Computed values

Q: What does r2SCAN on HSE06 geometries give for a N–Sr defect pair (NO–SrZr) in m-ZrO2 (charge +2, spin 1/2, on the O site with 3 Zr at a mean 2.09 Å, about C1 symmetry, nucleus: O with 4 Zr at 2.13 to 2.28 Å, 2.55 Å from the atom with the most spin) (remark: in a test radical the isotropic part was over 25% off the all-electron value)?
A: The isotropic ¹⁷O hyperfine coupling a is -10.4 MHz and the axial ¹⁷O hyperfine coupling b (A∥ = a + 2b) is -3.59 MHz.

Q: What does r2SCAN on HSE06 geometries give for W on Hf's site next to a vacancy of O in HfZrO4 (Pc) (polar orthorhombic phase, Hf and Zr in alternate (001) planes, charge 0, spin 1, on the O site with 2 Hf and 2 Zr at a mean 2.19 Å, about C1 symmetry, nucleus: O with 1 W at 2.07 Å, 1 Hf at 2.12 Å and 1 Zr at 2.12 Å, 2.07 Å from the atom with the most spin) (remark: in a test radical the isotropic part was over 25% off the all-electron value)?
A: The isotropic ¹⁷O hyperfine coupling a is -2.63 MHz and the axial ¹⁷O hyperfine coupling b (A∥ = a + 2b) is 1.84 MHz.

Task: estimate the DD-PBE0 on HSE06 geometries result for Sb at the Hf position (SbHf) in zircon-type HfSiO4 (charge -2, spin 1/2, about D2d symmetry, nucleus: O with 1 Si at 1.61 Å and 1 Hf at 2.03 Å, 2.64 Å from the atom with the most spin, mean of 4 alike) (remark: this charge is never the stable one).
Answer: isotropic ¹⁷O hyperfine coupling a -93.2 MHz, axial ¹⁷O hyperfine coupling b (A∥ = a + 2b) -8.85 MHz, quadrupole coupling eQVzz/h of ¹⁷O -4.01 MHz and net spin on the atom (in its Voronoi cell) 0.081 electrons

Task: estimate the PBEsol on HSE06 geometries result for a C–Zr defect pair (CO–ZrHf) in ferroelectric orthorhombic HfO2 (charge +1, spin 1/2, on the O site with 4 Hf at a mean 2.18 Å, about C1 symmetry, nucleus: O with 3 Hf at 2.04 to 2.15 Å, 2.72 Å from the atom with the most spin) (remark: the electron may be partly the host's own).
Answer: isotropic ¹⁷O hyperfine coupling a -7.52 MHz, axial ¹⁷O hyperfine coupling b (A∥ = a + 2b) -6.01 MHz, quadrupole coupling eQVzz/h of ¹⁷O 1.26 MHz and net spin on the atom (in its Voronoi cell) 0.042 electrons

Task: estimate the r2SCAN on HSE06 geometries result for a Ca–Zr defect pair (CaY–ZrY) in C-type Y2O3 (charge -1, spin 1/2, on the Y site with 6 O at a mean 2.28 Å and the Y site with 6 O at a mean 2.28 Å, about C1 symmetry, nucleus: O with 1 Zr at 2.15 Å and 3 Y at 2.24 to 2.34 Å, 2.15 Å from the atom with the most spin) (remark: in a test radical the isotropic part was over 25% off the all-electron value).
Answer: isotropic ¹⁷O hyperfine coupling a -16.7 MHz and axial ¹⁷O hyperfine coupling b (A∥ = a + 2b) -5.41 MHz

Q: What does PBEsol on HSE06 geometries give for Hf on Al's site next to Y on Al's site in alpha-Al2O3 (R-3c) (charge 0, spin 1/2, about C3 symmetry, nucleus: O with 4 Al at 1.86 to 1.99 Å, 3.42 Å from the atom with the most spin, mean of 3 alike)?
A: The isotropic ¹⁷O hyperfine coupling a is -4.07 MHz, the axial ¹⁷O hyperfine coupling b (A∥ = a + 2b) is -0.42 MHz, the quadrupole coupling eQVzz/h of ¹⁷O is 2.09 MHz and the net spin on the atom (in its Voronoi cell) is 0.008 electrons.

Task: estimate the HSE06 hybrid DFT result for Co at the Ge position (CoGe) in rutile GeO2 (P4_2/mnm) (charge 0, spin 1/2, about D2h symmetry, nucleus: O with 2 Ge at 1.86 to 1.91 Å and 1 Co at 1.87 Å, 1.87 Å from the atom with the most spin, mean of 4 alike).
Answer: isotropic ¹⁷O hyperfine coupling a -1.14 MHz, axial ¹⁷O hyperfine coupling b (A∥ = a + 2b) 6.49 MHz, quadrupole coupling eQVzz/h of ¹⁷O 8.85 MHz, field-gradient asymmetry η 0.27, net spin on the atom (in its Voronoi cell) -0.009 electrons and net p spin on the atom (in its PAW sphere) -0.009 electrons

Q: What does PBEsol on HSE06 geometries give for N on O's site next to S on O's site in wurtzite ZnO (P63mc) (charge 0, spin 1/2, about Cs symmetry, nucleus: O with 4 Zn at 1.96 to 1.98 Å, 6.26 Å from the atom with the most spin, mean of 2 alike)?
A: The isotropic ¹⁷O hyperfine coupling a is -1.73 MHz, the axial ¹⁷O hyperfine coupling b (A∥ = a + 2b) is -2.20 MHz, the quadrupole coupling eQVzz/h of ¹⁷O is -0.66 MHz and the net spin on the atom (in its Voronoi cell) is 0.013 electrons.